Calculated properties

A Si atom (bonded to 1 O at 1.67 Å and 3 C at 1.88 Å; 0.8 Å into the 4H-SiC from the interface at the Si face (0001) of 4H-SiC) in a stack of Al2O3 on 4H-SiC(0001) was studied in HSE06 ΔSCF (remark: atoms' shifts narrowly missed their lab check; one small model of the interface; the frozen core made Si's shifts 12% too large in test molecules), where its core-level Si 2p binding-energy shift (relative to the mean line inside the 4H-SiC) equals 0.34 eV.

the third transition state in the aqueous cleavage of the Al-O bond of Al(OH)2(H2O)-OSi(OH)3 (a cluster model of a silicate of Al) by HF with H3O⁺ (3 further explicit waters, etchant at 1 mol/L, its parts already together, a path on which the metal first binds the new group; at this point: Al-O breaks) was studied in B3LYP-D4/C-PCM, where its Al-O distance (bond to the leaving group) equals 2.688 Å and its magnitude of the imaginary frequency equals 62 cm-1.

gaseous ZrCl2(OH) (name: dichloro(hydroxo)zirconium) was studied in ωB97M-V without VV10//ωB97X-D3(BJ), where its dipole moment equals 2.95 D.

Within transition-state theory on r2SCAN+rVV10, MoO2Cl2 adsorbed on a full inhibitor layer of trimethoxy(phenyl)silane (bound by SiPh(OMe)3 + H* → SiC8H11O2* + CH4O; 2.1 per nm²), less one molecule per cell, on amorphous SiO2 with 4.1 OH per 100 Å² of surface (supercell area of 1.45 nm²) (remark: not checked against measurements; one patch of a glass that a learned potential made; the reference layer relaxed to a lower form; the slab has a lower form; with estimated vibrations) is found to have a Arrhenius activation energy of molecular desorption (400 °C) of 0.94 eV, a log10 of the prefactor of molecular desorption in s⁻¹ (400 °C) of 17.7, a log10 of the rate constant of molecular desorption in s⁻¹ (250 °C) of 8.6, a log10 of the rate constant of molecular desorption in s⁻¹ (400 °C) of 10.6 and a log10 of the rate constant of molecular desorption in s⁻¹ (550 °C) of 11.9.